Task: estimate the optB88-vdW//r2SCAN+rVV10 result for the reaction [C6H6N]* + HfCl4 → Cl* + [C6H6N]HfCl3 at a full inhibitor layer of aniline (bound by aniline + OH* → C6H6N* + H2O; 2.7 per nm²) on a-MoO$_{3}$ with 4.1 OH/nm² (Mo native oxide model) (supercell area of 1.46 nm²) (remark: not checked against measurements; one patch of a glass that a learned potential made).
Answer: E(separated products) − E(separated reactants) 0.75 eV